Computed values

formula  space group  method  result
Sc₄HfAu₅  P4/mmm, No. 123  DFT-r2SCAN  calculated E_g 0.00 eV
Ba(O₂)F₃  P1̄, No. 2  r2SCAN+rVV10  magnetic moment per atom 0.00 μ_B/atom
Sn2GeBr6  P-3m1  r2SCAN+rVV10 shifted to the HSE06 gap  n_∞ 2.34; ε_∞ 5.50; refractive index at 589 nm 2.50; birefringence in the long-wavelength limit 0.071; birefringence (λ = 589 nm) 0.077; direct optical absorption onset E_onset at 1 μm⁻¹ 3.01 eV
Sr₂AgZnF₈  P1̄, No. 2  DFT-r2SCAN  volume 14.9 Å^3/atom
V3NiAl  P21/m  DFT-r2SCAN  unsigned quadrupole coupling constant (QCC) of Al 0.597 MHz; highest Al NQR frequency 0.159 MHz
Ba₂Sr₃Au₂  C2/m, No. 12  DFT-r2SCAN  ⟨q_Bader⟩(Ba) 0.75 e; ⟨q_Bader⟩(Sr) 0.84 e; ⟨q_Bader⟩(Au) -2.01 e
BaZn4Sn3  P4/mmm  DFT-r2SCAN  electronic DOS at the Fermi energy 0.30 per eV per atom
LaRhGa₃  Cmcm, No. 63  DFT-r2SCAN  imaginary dielectric function ε_2 (interband only) at 3 eV 14; imaginary dielectric function ε_2 (interband only) at 5 eV 9.5